Relaxed structures from a DFT study of these cases:
- a layer of atomic F on the Ni/Si-terminated NiSi(010) surface; axes b < a < c, 10.4 F atoms/nm²
- subsurface interstitial F under the Ni/Si-terminated NiSi(010) surface; axes b < a < c
- inward diffusion of F at the Ni/Si-terminated NiSi(010) surface; axes b < a < c
- outward diffusion of F at the Ni/Si-terminated NiSi(010) surface; axes b < a < c
- the transition state for diffusion of F into the Ni/Si-terminated NiSi(010) surface; axes b < a < c

They can include metastable forms, forms that only their symmetry keeps from distorting, and reference structures, such as a clean host or a free molecule. Many lattices were held, and may come from another functional. Learned potentials proposed many of the starting structures, and made any amorphous part.

A slab (6 F, 28 Ni and 28 Si atoms), relaxed in rev-vdW-DF2 with the first 16 atoms held:
62
Lattice="7.6088 0 0 -0.6272 7.5829 0 0 0 23.6" pbc="T T F"
Ni 6.301 1.15 5.5
Ni 0.941 2.583 5.5
Si 3.208 2.787 5.5
Si 6.317 3.427 5.5
Ni 2.183 4.942 5.5
Ni 4.431 6.374 5.5
Si 6.699 6.578 5.5
Si 2.199 7.218 5.5
Si 4.782 0.365 7.181
Si 0.283 1.005 7.181
Ni 2.55 1.209 7.181
Ni 4.799 2.641 7.181
Si 0.664 4.156 7.181
Si 3.774 4.796 7.181
Ni 6.041 5 7.181
Ni 0.681 6.433 7.181
Si 3.204 2.794 8.829
Si 6.328 3.409 8.839
Si 6.683 6.565 8.839
Si 2.196 7.213 8.833
Ni 6.29 1.135 8.876
Ni 0.932 2.59 8.881
Ni 2.168 4.932 8.857
Ni 4.415 6.353 8.892
Si 4.705 0.394 10.499
Si 0.29 1.039 10.528
Ni 2.558 1.242 10.51
Ni 4.813 2.643 10.535
Si 3.725 4.727 10.54
Ni 0.697 6.467 10.517
Si 0.666 4.213 10.561
Ni 6.013 4.928 10.55
Si 6.527 6.625 11.907
Ni 1.013 2.619 12.131
Ni 4.317 6.359 12.072
Ni 6.269 1.127 12.204
Si 3.287 2.732 12.272
Ni 2.231 4.888 12.292
Si 2.138 7.21 12.273
Si 6.301 3.437 12.38
F -0.459 6.085 13.376
Si 0.357 1.173 13.714
Si 4.015 4.804 13.833
Si 4.759 0.231 13.908
Ni 2.658 1.201 13.981
Ni 4.802 2.549 14.057
Si 0.724 3.809 14.102
Ni 6.206 4.566 14.625
Ni 2.148 5.204 15.008
Ni 0.465 7.11 15.099
Ni 6.49 0.688 15.281
Si 3.013 3.126 15.491
Ni 4.439 6.248 15.481
Ni 0.943 2.093 15.616
Si 6.354 2.812 15.93
Si 2.461 7.301 15.905
Si 6.784 5.909 16.449
F 3.412 3.165 17.066
F 3.316 0.39 17.363
F 5.515 6.36 17.449
F 6.028 2.951 17.509
F 0.092 5.209 17.595

A slab (6 F, 28 Ni and 28 Si atoms), relaxed in rev-vdW-DF2 with the first 16 atoms held:
62
Lattice="7.6088 0 0 -0.6272 7.5829 0 0 0 23.6" pbc="T T F"
Ni 6.301 1.15 5.5
Ni 0.941 2.583 5.5
Si 3.208 2.787 5.5
Si 6.317 3.427 5.5
Ni 2.183 4.942 5.5
Ni 4.431 6.374 5.5
Si 6.699 6.578 5.5
Si 2.199 7.218 5.5
Si 4.782 0.365 7.181
Si 0.283 1.005 7.181
Ni 2.55 1.209 7.181
Ni 4.799 2.641 7.181
Si 0.664 4.156 7.181
Si 3.774 4.796 7.181
Ni 6.041 5 7.181
Ni 0.681 6.433 7.181
Si 3.193 2.785 8.835
Si 6.323 3.415 8.838
Si 6.685 6.584 8.835
Si 2.202 7.21 8.839
Ni 6.29 1.14 8.88
Ni 0.928 2.569 8.878
Ni 2.17 4.932 8.878
Ni 4.422 6.364 8.874
Si 4.753 0.359 10.532
Si 0.285 0.994 10.542
Ni 2.552 1.211 10.531
Ni 4.799 2.643 10.514
Si 0.642 4.157 10.535
Si 3.784 4.772 10.519
Ni 6.048 4.999 10.521
Ni 0.673 6.437 10.514
Ni 6.271 1.145 12.173
Ni 0.934 2.599 12.213
Si 3.216 2.767 12.218
Si 6.304 3.439 12.228
Ni 2.183 4.933 12.165
Ni 4.424 6.347 12.184
Si 6.702 6.551 12.231
Si 2.177 7.2 12.21
Si 0.279 0.96 13.787
Si 3.8 4.755 13.832
Si 4.73 0.324 13.875
Ni 2.551 1.182 13.873
Ni 4.807 2.63 13.927
Si 0.669 4.224 13.867
Ni 6.062 5.006 13.955
Ni 0.636 6.48 14.011
Ni 0.885 2.54 15.236
Ni 6.257 1.069 15.322
Ni 2.204 4.862 15.414
Ni 4.407 6.33 15.439
Si 3.127 2.747 15.518
Si 6.361 3.303 15.538
Si 2.227 7.187 15.515
Si 6.778 6.327 15.823
F 7.279 0.109 16.841
F 3.572 5.264 16.873
F 2.501 0.008 17.039
F 3.583 2.377 17.022
F -0.071 5.454 16.978
F 5.917 3.531 17.075

A slab (6 F, 28 Ni and 28 Si atoms), relaxed in rev-vdW-DF2 with the first 16 atoms held:
62
Lattice="7.6088 0 0 -0.6272 7.5829 0 0 0 23.6" pbc="T T F"
Ni 6.301 1.15 5.5
Ni 0.941 2.583 5.5
Si 3.208 2.787 5.5
Si 6.317 3.427 5.5
Ni 2.183 4.942 5.5
Ni 4.431 6.374 5.5
Si 6.699 6.578 5.5
Si 2.199 7.218 5.5
Si 4.782 0.365 7.181
Si 0.283 1.005 7.181
Ni 2.55 1.209 7.181
Ni 4.799 2.641 7.181
Si 0.664 4.156 7.181
Si 3.774 4.796 7.181
Ni 6.041 5 7.181
Ni 0.681 6.433 7.181
Si 3.175 2.801 8.815
Si 6.336 3.411 8.825
Si 6.69 6.6 8.821
Si 2.197 7.189 8.812
Ni 6.281 1.139 8.872
Ni 0.92 2.582 8.888
Ni 2.194 4.918 8.901
Ni 4.416 6.348 8.865
Si 4.698 0.344 10.493
Si 0.305 0.983 10.537
Ni 2.534 1.207 10.494
Ni 4.733 2.617 10.483
Ni 6.076 5.012 10.468
Ni 0.711 6.45 10.491
Si 0.825 4.188 10.646
Si 3.771 4.792 10.653
Si 6.365 3.299 11.889
Ni 6.235 1.098 12.025
Ni 4.397 6.417 12.133
Si 6.698 6.572 12.139
Si 2.196 7.197 12.245
Ni 0.877 2.589 12.334
Si 3.178 2.665 12.253
Ni 2.472 4.853 12.631
F 5.715 3.876 13.322
Si 4.667 1.057 13.729
Ni 0.631 6.563 13.832
Si 0.594 4.308 13.855
Ni 2.46 1.157 14.012
Ni 5.758 7.261 14.092
Si 4.196 5.564 14.442
Si 0.264 1.384 14.466
Ni 3.849 3.226 14.559
Ni 6.544 5.413 15.253
Ni 2.116 4.96 15.381
Si 2.589 7.155 15.441
Ni 5.882 1.759 15.451
Ni 0.076 3.386 15.813
Si 2.17 2.62 15.867
Si 5.356 3.794 16.221
F 3.792 0.053 16.886
Si 0.495 5.549 16.897
F 0.312 7.105 17.35
F 2.441 2.201 17.403
F 4.798 4.071 17.715
F 0.527 4.821 18.34

A slab (6 F, 28 Ni and 28 Si atoms), relaxed in rev-vdW-DF2 with the first 16 atoms held:
62
Lattice="7.6088 0 0 -0.6272 7.5829 0 0 0 23.6" pbc="T T F"
Ni 6.301 1.15 5.5
Ni 0.941 2.583 5.5
Si 3.208 2.787 5.5
Si 6.317 3.427 5.5
Ni 2.183 4.942 5.5
Ni 4.431 6.374 5.5
Si 6.699 6.578 5.5
Si 2.199 7.218 5.5
Si 4.782 0.365 7.181
Si 0.283 1.005 7.181
Ni 2.55 1.209 7.181
Ni 4.799 2.641 7.181
Si 0.664 4.156 7.181
Si 3.774 4.796 7.181
Ni 6.041 5 7.181
Ni 0.681 6.433 7.181
Si 3.19 2.808 8.831
Si 6.685 6.577 8.847
Si 2.203 7.201 8.829
Ni 6.295 1.146 8.853
Ni 0.927 2.572 8.853
Si 6.317 3.427 8.855
Ni 2.173 4.922 8.877
Ni 4.418 6.361 8.879
Si 4.751 0.424 10.49
Si 0.319 0.991 10.522
Ni 2.553 1.226 10.495
Ni 4.749 2.683 10.541
Ni 0.704 6.425 10.482
Si 0.693 4.112 10.58
Si 3.726 4.806 10.604
Ni 6.062 5.002 10.551
Ni 4.424 6.47 12.02
Ni 6.308 1.11 12.073
Si 6.314 3.379 12.108
Si 6.765 6.595 12.189
Si 2.232 7.226 12.199
Ni 0.883 2.504 12.316
Si 3.126 2.777 12.266
Ni 2.062 4.915 12.265
F 4.562 5.013 13.507
Si 4.821 0.952 13.799
Si 0.466 4.311 13.852
Ni 0.762 6.561 13.892
Ni 2.647 1.156 13.955
Ni 6.502 2.496 14.177
Ni 5.981 7.318 14.248
Ni 4.09 3.121 14.492
Si 0.604 1.214 14.767
Si 4.597 5.572 15.164
Ni 2.263 4.921 15.345
Si 2.697 7.103 15.367
Ni 6.82 5.435 15.539
Si 2.455 2.623 15.85
Ni 0.357 3.365 15.901
Si 5.682 3.518 16.081
F 3.789 0.029 16.847
Si 0.901 5.305 17.15
F 2.728 2.231 17.392
F 5.314 3.098 17.599
F 0.602 6.835 17.629
F 1.22 4.607 18.567

A slab (6 F, 28 Ni and 28 Si atoms), relaxed in rev-vdW-DF2 with the first 16 atoms held:
62
Lattice="7.6088 0 0 -0.6272 7.5829 0 0 0 23.6" pbc="T T F"
Ni 6.301 1.15 5.5
Ni 0.941 2.583 5.5
Si 3.208 2.787 5.5
Si 6.317 3.427 5.5
Ni 2.183 4.942 5.5
Ni 4.431 6.374 5.5
Si 6.699 6.578 5.5
Si 2.199 7.218 5.5
Si 4.782 0.365 7.181
Si 0.283 1.005 7.181
Ni 2.55 1.209 7.181
Ni 4.799 2.641 7.181
Si 0.664 4.156 7.181
Si 3.774 4.796 7.181
Ni 6.041 5 7.181
Ni 0.681 6.433 7.181
Si 3.19 2.807 8.832
Si 6.686 6.577 8.848
Si 2.202 7.202 8.829
Ni 6.295 1.146 8.853
Ni 0.927 2.572 8.853
Si 6.316 3.426 8.856
Ni 2.173 4.922 8.877
Ni 4.418 6.361 8.88
Si 4.752 0.425 10.489
Si 0.318 0.991 10.522
Ni 2.553 1.225 10.497
Ni 4.747 2.684 10.543
Ni 6.063 5.002 10.55
Ni 0.705 6.424 10.484
Si 0.697 4.112 10.582
Si 3.725 4.806 10.604
Ni 4.424 6.469 12.017
Ni 6.307 1.11 12.074
Si 6.319 3.378 12.105
Si 6.765 6.597 12.187
Si 2.232 7.224 12.2
Ni 0.883 2.503 12.32
Si 3.125 2.779 12.269
Ni 2.063 4.914 12.273
F 4.587 5.004 13.494
Si 4.819 0.954 13.799
Si 0.463 4.313 13.854
Ni 0.758 6.563 13.894
Ni 2.644 1.157 13.951
Ni 6.499 2.494 14.179
Ni 5.975 7.314 14.246
Ni 4.086 3.123 14.501
Si 0.599 1.212 14.759
Si 4.591 5.551 15.156
Ni 2.274 4.916 15.329
Si 2.704 7.1 15.356
Ni 6.81 5.435 15.543
Si 2.447 2.615 15.851
Ni 0.354 3.372 15.904
Si 5.684 3.511 16.088
F 3.789 0.021 16.84
Si 0.927 5.295 17.142
F 2.723 2.221 17.392
F 5.311 3.087 17.604
F 0.585 6.824 17.595
F 1.283 4.635 18.567
